Simulation summary

Calculations on the surface reaction MoBr* + H* → Mo* + HBr* on the Si-terminated Mo5Si3(110) surface with rev-vdW-DF2 (remark: this method missed its lab check; the saddle is mainly another motion than the bond's breaking) yield an activation energy relative to the separately adsorbed reactants of 2.58 eV.

With HISS, we obtain for a Ga dangling bond (backed by three N) near the interface of Si3N4 on the polar faces of Al0.25Ga0.75N (0.6 Å into the Al0.25Ga0.75N from interface 1, the metal face, (0001), of Al0.25Ga0.75N against Si3N4, Fermi level at the VBM of Al0.25Ga0.75N, against H2 molecules) (remark: one site in one model; not checked against measurements) a defect formation energy with the hydrogen-passivated site as the starting structure, charge +1 of -2.06 eV and a defect formation energy with the hydrogen-passivated site as the starting structure, charge 0 of 1.31 eV.

Calculations on the adsorbed product of the step OH* + aniline → NHPh* + H2O on hydroxylated β-Ga2O3(010) surface with 5.8 terminal and 5.8 bridging OH groups per nm² (surface concentration Γ = 0.73 nm⁻²) with r²SCAN on r²SCAN+rVV10 geometries (remark: the product may have lower forms) yield a vacuum-level shift upon adsorption (vs. the adsorbate-free surface) of 0.24 eV.

With DFT-PBEsol, we obtain for rutile TiO2 with 2 B_Ti and 1 V_O per 12-f.u. cell (minimum-energy configuration among those tried, relaxed to σ = 0, SG P1, ideal rutile axes a ≤ b, one domain, 0 K, constant strain) (remark: the same calculation in r2SCAN+rVV10 missed its lab check; the rutile cell is partly reconstructed; the rutile cell can't hold a distortion that may lower it; the cell is polar, so this may be a frozen ferroelectric's response; undoped rutile TiO2 comes out much too soft) a smallest principal component of the static permittivity tensor of 67.0, a middle principal value of the diagonalised static permittivity tensor of 88.8 and a largest principal component of the total (electronic + ionic) static dielectric tensor of 95.5.

Calculations on the Cl⁻ + AlFCl⁺ ion-pair channel of gas-phase AlFCl2 under electron impact with r²SCAN-D4//ωB97X-D3(BJ) (remark: not checked against measurements) yield a minimum energy thermochemically required for the reaction at 0 K of 9.66 eV.

Calculations on an O atom (neighbours In at 2.14 Å (which has 6 O), In at 2.15 Å (5 O), In at 2.20 Å (5 O), In at 2.53 Å (5 O); 2.52 Å from the defect) at an O vacancy (charge +1; the missing O was bonded to 3 In; nearest metals In at 2.0 Å, In at 2.0 Å, In at 2.2 Å, Ga at 3.5 Å and Zn at 3.7 Å) in a-InGaZnO (In:Ga:Zn = 3:1:2) with HSE06 on r²SCAN geometries (remark: a learned potential made the glass; this form is never the stable one in HSE06) yield a s-channel spin population in the atom's projector augmented-wave sphere of 0.009 electrons and a p-orbital spin population in the atom's PAW sphere of 0.035 electrons.

Calculations on an unsupported 5-cation-layer ZrO2 (-111) slab cleaved from the monoclinic P21/c phase (adsorbate density 2 H2O/44 Å² on each face) with one-shot HSE06 on r²SCAN+rVV10 orbitals and geometries (remark: not checked against measurements; sensitive to the arrangement of H; the k-mesh can miss a band edge) yield an ionisation energy I (mean of top and bottom faces) of 7.34 eV, a mean electron affinity of the two faces of 1.94 eV and a calculated band gap Eg (counting any surface states) of 5.4 eV.

With HSE06-D3//r²SCAN+rVV10, we obtain for SiMe3Cl adsorbed on bare anatase TiO2(101) (associative (non-dissociative) adsorption at 0.86 nm⁻²) (remark: not checked against measurements; at best metastable, as a reacted form is lower in r2SCAN+rVV10) an Ead (negative values indicate attraction to the surface) of -0.89 eV.